Simulation summary

| Compound | Symmetry | Case | Theory | Remark | Result |
|---|---|---|---|---|---|
| LaAlTe₂ | Pm, No. 6 | - | RPA@r²SCAN | - | energy of formation -1.2 eV/atom |
| Sc₃TiNi₂ | P4/mmm, No. 123 | - | HSE06 | - | calculated band gap 0.0 eV |
| FeCo4Pt | Amm2 | - | GAM | doubtful: it includes the strain energy of another functional's geometry | energy of formation 0.0 eV/atom |
| LaPt₂Ga₂ | P4/nmm, No. 129 | - | WC | - | density of states within about 0.4 eV of the Fermi level 0.666 states/eV per atom |
| SrMgO₄ | C2, No. 5 | - | r2SCAN | - | calculated band gap 3.4 eV |
| Hg₅ZnSeSTe₄ | P3m1, No. 156 | superlattice with a 1 + 1 repeat | SevenNet-0 (machine-learned potential) | - | volume 33 Å³/atom |
| CaCoRuSiGe | P4mm, No. 99 | superlattice with a 1 + 1 repeat | r2SCAN | - | volume 16 Å³/atom |
| CuPtAl₃ | P2/m, No. 10 | superlattice with a 1 + 1 repeat | OFR2 | - | density of states within about 0.4 eV of the Fermi level 0.205 states/eV per atom |